{"compound": "atomic Al adsorbed on Rh(111) precovered with 11.4 Al per nm²", "system": "1.57 nm² cell", "method": "rev-vdW-DF2", "remark": "the surface itself rearranges; the layer has a lower arrangement that the search missed; the search may have missed a lower arrangement of the layer", "net atoms-in-molecules (AIM) charge of the adsorbate [e]": 0.96, "adsorption-induced work function change [eV]": 0.00, "highest harmonic wavenumber of the adsorbate [cm⁻¹]": 252}